reaction Pt(MeCp)* → Pt(cyclo[C(CH2)CHCHCHCH])* + H* on Si-terminated PtSi(011) (axes b < a < c); r2SCAN+rVV10//rev-vdW-DF2 (remark: this method puts whole depositions too far uphill); ΔE_rxn (species adsorbed separately) -1.09 eV
pristine W(110), reaction HfCp2Me2 → Hf(C5H5)2Me* + Me* (HfCp2Me2 = bis(cyclopentadienyl)dimethylhafnium) at a full inhibitor layer of ethanol (bound by EtOH → C2H5O* + ½ H2; 6.7 per nm²), less one molecule per cell,, 1.48 nm² surface unit cell; r2SCAN+rVV10 (remark: not checked against measurements; a product has no bond to the surface, and might desorb; the reference layer relaxed to a lower form); energy change of reaction from isolated reactants to adsorbed products 0.47 eV
CH3N* → CH2N* + H* on Ru(0001); rev-vdW-DF2 (remark: not checked against measurements); ΔE_rxn (species adsorbed separately) -0.04 eV
amorphous Al2O3 with 7.2 OH per nm², reaction O-H* + AlMe2(OiPr) → O-AlMe2* + iPrOH (AlMe2(OiPr) = isopropoxodimethylaluminium) at a full inhibitor layer of acetylacetone (enol) (bound by Hacac + OH* → C5H7O2* + H2O; 3.6 per nm²), less one molecule per cell,, 1.11 nm² cell; r2SCAN+rVV10 (remark: not checked against measurements; one patch of a glass that a learned potential made; the slab has a lower form); ΔE_rxn (separated reactants → separated products) -1.02 eV
amorphous WO3 with 4.1 × 10¹⁴ OH/cm² (model of W native oxide), reaction Ru(tmm)(CO)3 → Ru(tmm)(CO)2* + CO (Ru(tmm)(CO)3 = tricarbonyl(trimethylenemethane)ruthenium) at a full inhibitor layer of trimethoxy(propyl)silane (bound by Si(nPr)(OMe)3 + H* → SiC5H13O2* + CH4O; 2.0 per nm²), less one molecule per cell,, 1.46 nm² surface unit cell; rev-vdW-DF2//r2SCAN+rVV10 (remark: not checked against measurements; a structure isn't fully relaxed; one patch of a glass that a learned potential made); energy change of reaction from isolated reactants to adsorbed products 1.08 eV
Si(100)-(2×1), with one H on each dimer atom, reaction PCl3 → PCl2* + Cl*, 1.18 nm² cell; optB88-vdW//r2SCAN+rVV10 (remark: not checked against measurements); energy of the adsorbed products relative to the separated reactants, with surface annealing -1.06 eV
amorphous TiO2 surface with an OH density of 4.1 nm⁻², reaction [C2H5O]* + Hf(NMe2)4 → NMe2* + [C2H5O]Hf(NMe2)3 (Hf(NMe2)4 = tetrakis(dimethylamido)hafnium) at a full inhibitor layer of ethanol (bound by EtOH + OH* → C2H5O* + H2O; 4.1 per nm²), 1.46 nm² surface unit cell; rev-vdW-DF2//r2SCAN+rVV10 (remark: not checked against measurements; one patch of a glass that a learned potential made); ΔE_rxn (separated reactants → separated products) -0.08 eV
amorphous Si2N2O (1.7 NH2/nm², 3.4 OH/nm², 3.4 NH/nm²), reaction O-H* + MoOCl4 → O-MoOCl3* + HCl, 1.18 nm² surface unit cell; optB88-vdW//r2SCAN+rVV10 (remark: not checked against measurements; its edge-sharing tetrahedra may be unusually reactive; one patch of a glass that a learned potential made; the slab has a lower form); ΔE_rxn (separated reactants → separated products) -0.57 eV